{"formula": "interface between CaSi and GaP(100)", "xc": "r²SCAN", "specific interface energy γi [J m⁻²]": -0.212}
{"formula": "CrO2(100) on Te(10-10)", "xc": "r2SCAN+rVV10", "remark": "this method failed a lab check: work of separation", "ideal work of separation [J m⁻²]": 0.487}